Ta2TiWSi4 in Pmm2 by OFR2 -> formation energy from the elements -0.23 eV per atom